Calculated properties

Compound & Symmetry & Case & Functional & Remark & Result \\
\hline
TiPdGe (titanium palladium germanide) & P$\bar{6}$2m, no. 189 & uniaxially strained by -1% along [11$\bar{2}$0] & hybrid DFT (HSE06) & - & density of states within about 0.2 eV of the Fermi energy 0.237 states/eV per atom; strain energy 0.857 meV atom⁻¹; axial stress under uniaxial loading (tensile positive) -1.768 GPa \\
CsVCl$_6$ (cesium vanadium chloride) & F$\bar{4}$3m, no. 216 & - & DFT (PBEsol) & without LO-TO splitting & maximum zone-center phonon frequency (no LO-TO splitting) 339 cm-1 \\